DFT results

Zr4Co2NiZn (R-3m) by PBEsol -> formation energy -0.29 eV/atom
Cs2PdHgBr6 (I4/mmm), -3% uniaxial strain along [100] by r²SCAN -> energy relative to the unstrained cell 1.897 meV/atom, uniaxial stress, positive in tension -0.572 GPa